Calculations on tetragonal Ag$_2$SiAs$_2$(110) [I$\bar{4}$2d] (12.0-Å-thick slab) with HSE06 hybrid DFT yield an ionization energy of 5.34 eV. Calculations on TiAl3-type Pd$_3$V(100) (7.6-Å-thick slab) with DFT (PBEsol) (remark: not the ground state) yield a surface energy of 2.22 J/m2. With r2SCAN meta-GGA, we obtain for antiferroelectric sodium cyanide(001) (9.7-Å-thick slab) a calculated smallest direct gap of 4.912 eV. With r2SCAN meta-GGA, we obtain for Hf replacing Zr (HfZr) in trigonal Ta$_2$ZrSiC$_4$ [P3m1] (1 in every 4 substituted) a substitution energy of -0.11 eV.